Calculated properties

Within DFT (r2SCAN), orthorhombic Cd3Be2STe4 in Imm2, No. 44 (at 8 GPa) (remark: without LO-TO splitting) is found to have a top zone-centre optical mode of 610 cm-1.
Within DFT (r2SCAN), Si4GeSn3 in R3m (+1% biaxial strain in the (0001) plane) is found to have an out-of-plane strain ε_⊥ for the (0001) orientation of -0.485 %.